Simulation summary

crystal	space group	case	functional	remark	result
V3TaTi4C4	R3m	neutral vanadium vacancy (Vac_V), 24-atom host supercell, chemical potentials taken from the elemental phases	r2SCAN	-	defect formation energy 3.73 eV
Sc8N5	R-3m	neutral Sc vacancy (V_Sc) (site 1 of 4), in the scandium-rich limit, using a cell of 52 atoms	PET-OMat-S (machine-learned potential)	-	defect formation energy 2.97 eV
CuIr3Y4	P4/mmm	-	PBEsol	-	density of states within about 0.4 eV of the Fermi energy 0.515 states/eV per atom
ZnPt2LaSi	P4/nmm	-	PET-MAD-S 1.6 (machine-learned potential)	-	minimum optical phonon frequency ω_min at the Γ point (imaginary modes negative) 55.15 1/cm
(110) Co2Fe3 surface	P4/mmm	film 7.9 angstroms in thickness	PBEsol	-	work function Φ 4.97 eV
Ni3PtSi2	P4mm	substitutional Ge on the Si site (Ge_Si) (next to 5 Ni and 4 Pt), 1 out of 8	r²SCAN+SOC	-	density of states within about 0.4 eV of the Fermi energy 0.240 states/eV per atom
MnSc2MgO6	R-3	-	r2SCAN	-	ΔHf -3.08 eV per atom
Ni5Pd4Fe2Mn	P4mm	neutral Ni vacancy (V_Ni) (next to 4 Fe and 8 Pd), 48-atom host supercell, chemical potentials taken from the elemental phases	GAM	doubtful: it includes the strain energy of another functional's geometry	defect formation energy 1.54 eV